Calculated properties

1. amorphous HfO2 with 6.7 OH per nm², reaction C4H7O2* + H* → C3H8 + CO2* at a full inhibitor layer of butanoic acid (bound by nPrCOOH + OH* → C4H7O2* + H2O; 5.0 per nm²), 1.19 nm² cell: transition-state theory on r2SCAN+rVV10 (remark: this method missed its lab check on layers' densities and losses; a product that is written as adsorbed lies loose; one patch of a glass that a learned potential made; other bonds change too; the loss may only thin the layer; with estimated vibrations) log10 of net reaction events per site per second at 150 °C, disregarding competing reactions -22.1, log10 of net reaction events per site per second at 250 °C, disregarding competing reactions -15.3, log10 of net reaction events per site per second at 350 °C, disregarding competing reactions -10.7, log10 of net reaction events per site per second at 450 °C, disregarding competing reactions -7.4
2. gaseous BCl3, 10 Pa in a N₂ background of 100 Pa: unimolecular rate theory on ωB97M-V//PBE0-D3(BJ) (remark: this method missed its lab check on main-group rates) log10 of an upper bound on the total one-step unimolecular decomposition rate in s⁻¹ at 100 °C -56.2, log10 of an upper bound on the total one-step unimolecular decomposition rate in s⁻¹ at 200 °C -41.6, log10 of an upper bound on the total one-step unimolecular decomposition rate in s⁻¹ at 300 °C -32.2, log10 of an upper bound on the total one-step unimolecular decomposition rate in s⁻¹ at 400 °C -25.6
3. low-density a-InGaZnO₄ (ρ = 5.24 g/cm³), O atom (bonded to 1 In and 2 Ga; 2.94 Å from the defect) at interstitial H (charge -1; as a hydroxyl; nearest metals Ga at 2.4 Å, Zn at 2.5 Å, Ga at 2.6 Å, Zn at 2.6 Å and Zn at 3.0 Å): DFT-r2SCAN (remark: not checked against measurements; a learned potential made the glass; metals trap two of the electrons, and in HSE06 such forms are almost never as stable as charge +1; includes a lasting rearrangement of the glass; without the cell's charged background, about 0.2 eV higher per unit of positive charge; with the core hole its sign may differ) O 1s XPS binding energy shift (initial-state approximation) referenced to the mean of all O sites in the defect-free film 0.24 eV, initial-state contribution to the O 1s binding energy shift, referenced to the same atom with no defect present 0.22 eV
4. the reaction Al(C2H5)3* + TaF5* → Al(C2H5)3F* + TaF4* on Al-terminated Al3Ta(110): harmonic transition-state theory on r2SCAN+rVV10//rev-vdW-DF2 (remark: the same calculation in rev-vdW-DF2 missed its lab check on barriers; only an estimate, as no saddle converged; further bonds break past the saddle) log10 of the forward reaction rate per site in s⁻¹ at unit coverages and 200 °C 11.3, log10 of the forward reaction rate per site in s⁻¹ at unit coverages and 300 °C 11.6, log10 of the forward reaction rate per site in s⁻¹ at unit coverages and 400 °C 11.8, log10 kb (s⁻¹ per site, unit coverages) at 300 °C 9.4
5. amorphous Ga₂O₃, Ga atom (bonded to 5 O; 2.89 Å from the defect) at an O vacancy holding two H (charge +2; as one H on metal and a hydroxyl; the missing O was bonded to 3 Ga; nearest metals Ga at 1.8 Å, Ga at 1.8 Å, Ga at 2.6 Å, Ga at 3.1 Å and Ga at 3.5 Å): HSE06 on r2SCAN geometries (remark: such values missed their lab check; a learned potential made the glass) C_Q(⁷¹Ga) 18.1 MHz
6. BP (F-43m), Frank partial of interstitial type, Burgers vector 1/3⟨111⟩, line along ⟨110⟩, fault plane (111), core structure: 5/7 ring, with every atom fourfold, dipole array with cores 16 Å apart: DFT-r2SCAN (remark: this method missed its lab check; the cell has little or no gap, so it may not be converged) core energy relative to the lowest-energy core structure in r2SCAN, average of the B and P cores 0.030 eV/Å
7. zircon (ZrSiO₄), Zn_Zr: r2SCAN with HSE06 band edges (remark: a further charge may be stable) most positive stable charge 0.00 e, lowest stable defect charge state -2 e
8. initially bare Si(100), with buckled dimers (p(2×2)), after adsorbing 1.7 HCl per nm², 1.18 nm² cell: r2SCAN+rVV10 ⟨q_Bader⟩, added H, CN_Si = 1 -0.66 e, mean length of the H-Si bonds formed by added H with Si coordination number 1 1.490 Å
9. 2×1-reconstructed clean Si(001), reaction Ge2H6(g) → Ge2H5* + H* (dissociative adsorption; Ge2H5 goes to the Ge atom and H to the Si atom) at the two atoms of one dimer (bare Si and bare Ge), 2.36 nm² simulation cell: transition-state theory on HSE06-D3(BJ)//r2SCAN+rVV10 (remark: r2SCAN+rVV10 missed its lab check on barriers; a barrierless path may exist) log10 of the gas-surface reaction rate in s⁻¹ per free site at a reactant gas pressure of 1 Torr and 600 °C 4.0, log10 of the gas-surface reaction rate in s⁻¹ per free site at a reactant gas pressure of 1 Torr and 800 °C 3.6, log10 of the gas-surface reaction rate in s⁻¹ per free site at a reactant gas pressure of 1 Torr and 1000 °C 3.3, log10 of the rate coefficient in s⁻¹ for crossing the barrier out of the adsorbed state at 400 °C 9.0, log10 of the rate coefficient in s⁻¹ for crossing the barrier out of the adsorbed state at 600 °C 9.8, log10 of the rate coefficient in s⁻¹ for crossing the barrier out of the adsorbed state at 800 °C 10.3
10. hafnon (hafnium silicate), V_Si, lowest-energy configuration for each charge state: DFT-HSE06 (remark: the same atoms are lower as another defect; the supercell may bias an open shell's anisotropy; not checked against measurements) formation energy relative to the unstrained crystal at -1.5% hydrostatic volume strain, defect charge 0 85 meV, formation energy relative to the unstrained crystal at +1.5% hydrostatic volume strain, defect charge 0 -114 meV, ΔE_form (-2% biaxial strain, (001) plane, q = 0) 140 meV, ΔE_form (+2% biaxial strain, (001) plane, q = 0) -287 meV, ΔE_form (-1% strain, uniaxial stress ∥ [100], q = 0, most stable orientation) 29 meV, ΔE_form (+1% strain, uniaxial stress ∥ [100], q = 0, most stable orientation) -73 meV
11. the reaction cyclo[CH2CH2CH2CH2CH2]* → cyclo[CH2CH2CH2CH2CH]* + H* on Si-terminated hexagonal MoSi2(10-11): optB88-vdW//rev-vdW-DF2 (remark: not checked against measurements) energy change of the surface reaction, each species adsorbed on its own -0.28 eV
12. gaseous TeOF, name: fluorooxotellurium: ωB97X-D3(BJ) zero-point energy 0.110 eV
13. zinc-blende gallium arsenide (F-43m, cubic), Pd_Ga: r2SCAN with HSE06 band edges + a polaron self-interaction correction (remark: spin-orbit coupling matters here, and is left out; may be too deep; less sure for a partly filled d or f shell; a lower state may be missing) E(0/-1) - E_VBM 0.71 eV, E_CBM - E(0/-1) 0.65 eV
14. the reaction BC* → B* + C* on Si-terminated IrSi(011) (axes b < a < c): rev-vdW-DF2 (remark: not checked against measurements; the surface itself rearranges) energy change of the surface reaction, each species adsorbed on its own 0.97 eV
15. a free-standing (111) film of 5 cation layers cut from monoclinic (P21/c) ZrO2, in-plane lattice relaxed, with areas as cut, bare: r2SCAN on r2SCAN+rVV10 geometries (remark: not checked against measurements) surface energy σ (mean of both faces) 1.29 J m⁻², relative energy ΔE referenced to monoclinic P21/c bulk 398.3 meV per cation, absolute value of the vacuum-level discontinuity across the film 0.00 eV
16. gas-phase oxidative addition Rh(MeCp) + Si2H6 → Rh(MeCp)(SiH3)2: ωB97X-D3(BJ) cleaved Si-Si bond distance in the product 2.92 Å, Si–Si Mayer bond order in the product (cleaved bond) 0.20, Rh-Si distance (shorter new bond in the product) 2.31 Å, Rh-Si Mayer bond order (shorter new bond in the product) 0.87, Rh-Si distance (longer new bond in the product) 2.32 Å, Rh-Si Mayer bond order (longer new bond in the product) 0.86
17. amorphous MoO3 with 4.1 OH per nm² (a model of molybdenum's native oxide), reaction O-H* + Ru(C6H6)(chd) → O-Ru(C6H6)(chd·H)* (Ru(C6H6)(chd) = (benzene)(1,3-cyclohexadiene)ruthenium), 1.46 nm² cell, gas at 10 Pa: transition-state theory on optB88-vdW//r2SCAN+rVV10 (remark: r2SCAN+rVV10 missed its lab check on sticking probabilities; a lower path may exist; from a constrained structure, not a true saddle; its electronic state is in doubt; one patch of a glass that a learned potential made; the product can fall back, so it assumes a further step that takes 1 s; with estimated vibrations) log10 of net reaction events per site per second at 150 °C, disregarding competing reactions -5.7, log10 of net reaction events per site per second at 250 °C, disregarding competing reactions -2.3, log10 of net reaction events per site per second at 350 °C, disregarding competing reactions -1.4, log10 of net reaction events per site per second at 450 °C, disregarding competing reactions -3.0
18. surface reaction CH₂NH_ads → CHNH_ads + H_ads on Ti₅Si₃(0001), Si/Ti termination: r2SCAN+rVV10//rev-vdW-DF2 (remark: not checked against measurements; run without spin, with rev-vdW-DF2's change with spin added; the program warned about an electronic state) energy change of the surface reaction, each species adsorbed on its own -1.61 eV
19. monoclinic Hf₀.₅Zr₀.₅O₂ (P21/c) with uncompensated O vacancies on 1.56% of O sites, epitaxially strained to the (001) plane of the polar phase at +2% biaxial strain, in its own lowest-energy orientation, single Hf₁₆Zr₁₆O₆₃ SQS: DFT-r2SCAN (remark: not checked against measurements) smallest pseudocubic lattice constant 5.148 Å, median of the three pseudocubic lattice parameters 5.153 Å, largest pseudocubic lattice parameter 5.369 Å
20. Mn-substituted polar orthorhombic Hf₀.₅Zr₀.₅O₂ with Mn on 3.12% of cation sites and 1.56% of the O sites vacant to compensate it, fully relaxed, single Zr₁₆Hf₁₅MnO₆₃ SQS: r2SCAN+rVV10 mass density 8.046 g/cm³, effective polar phonon frequency ω_eff 306 cm-1
21. O vacancy near the interface of SiO₂-on-Si(001) (structure model 2), 1.4 Å into the Si from interface 1, total charge 0, reaction: Si-Si + NH3 → Si-NH2 + H-Si: DFT-r2SCAN (remark: one path at one site in one model; the bonds that change differ from those named; may include a change elsewhere in the stack; only H's modes are counted, with one too many at the saddle; not checked against measurements) ZPE(TS) − ZPE(initial state), H isotope -0.195 eV, ΔZPE of the forward barrier for D -0.138 eV, zero-point correction to the reverse barrier with hydrogen -0.053 eV, ΔZPE‡_rev (D) -0.038 eV, ΔE_ZPE (reaction, H) -0.141 eV, change in reaction energy due to zero-point energy, deuterated -0.100 eV
22. reaction Al(iPr-amd)Cl2* → AlCl2* + iPr-amd* on Al-terminated θ-CuAl2(001), iPr-amd: N,N'-diisopropylacetamidinate: rev-vdW-DF2 (remark: this method missed its lab check) activation energy from the adsorbed reactant 0.94 eV, transition-state energy relative to the gas-phase reactant -0.36 eV
23. amorphous In-Ga-O with In:Ga = 2:1, In atom (bonded to 5 O; 3.47 Å from the defect) at interstitial H (charge -1; as H on metal; nearest metals In at 1.8 Å, In at 2.2 Å, In at 2.5 Å, In at 3.0 Å and In at 3.2 Å): LAK on r2SCAN geometries (remark: such values missed their lab check, which had only other elements; a learned potential made the glass; usually not the lowest form at this charge; includes a lasting rearrangement of the glass) C_Q (e²qQ/h) of ¹¹⁵In 286 MHz
24. amorphous Al₂O₃ with 7.2×10¹⁴ OH/cm², reaction OH* + PhPO3H2 → C6H6O3P* + H2O (PhPO3H2 = phenylphosphonic acid), 1.11 nm² periodic slab model: optB88-vdW//r2SCAN+rVV10 (remark: r2SCAN+rVV10 missed its lab check on barriers; one patch of a glass that a learned potential made; the slab has a lower form) transition-state energy relative to the separated reactants -2.02 eV